Calculated properties

At the rigid-ion Morse (force field) level, Ti3CaBa2O9 (space group Amm2) (+1.5% biaxial (001) strain at constant perpendicular cell length) (remark: doubtful) shows a total energy per atom referenced to zero strain of 6.722 meV atom⁻¹ and a mean in-plane normal stress in the tension-positive convention of 5.596 GPa. At the r²SCAN+D3(BJ) level, tetragonal AgI (space group P4/nmm) (+3% (001) biaxial strain) shows a total energy per atom referenced to zero strain of 3.167 meV atom⁻¹ and a mean in-plane normal stress in the tension-positive convention of 0.502 GPa. At the GGA-PBE level, a 2D sheet of WS2 (biaxially strained in plane by +2%) shows a total energy per atom referenced to zero strain of 11.64 meV atom⁻¹ and a mean in-plane stress (σxx + σyy)/2 (negative in compression) of 3.272 N/m. At the PET-OMAD-S+D3(BJ) (machine-learned potential) level, TiSrO3 (space group P4/mbm) (-0.8% (110) biaxial strain) shows a total energy per atom referenced to zero strain of 1.883 meV atom⁻¹ and a mean in-plane normal stress in the tension-positive convention of -3.331 GPa. At the GGA-PBE level, ordered ZnS0.2Se0.4Te0.4 (space group R3m) (+1.2% uniaxial deformation along [11-20]) shows a total energy per atom referenced to zero strain of 0.671 meV atom⁻¹ and a longitudinal stress in uniaxial tension (+) or compression (−) of 0.784 GPa. According to PET-OMAD-S+D3(BJ) (machine-learned potential), MgZnO2 (space group P4/mmm) (-0.8% uniaxial strain along [110]) has a total energy per atom referenced to zero strain of 0.443 meV atom⁻¹ and a longitudinal stress in uniaxial tension (+) or compression (−) of -1.907 GPa. At the CHGNet 0.3.0 (machine-learned potential) level, TaNb5N6 (space group P-62m) (-1.6% biaxial strain in the (0001) plane) shows a total energy per atom referenced to zero strain of 3.319 meV atom⁻¹ and a mean in-plane normal stress in the tension-positive convention of -3.469 GPa. According to PET-OMAD-S (machine-learned potential), ordered Hf0.75Zr0.25O2 (space group P-4m2) (+3% biaxial (110) strain at constant perpendicular cell length) has a total energy per atom referenced to zero strain of 25.09 meV atom⁻¹ and a mean in-plane normal stress in the tension-positive convention of 11.34 GPa.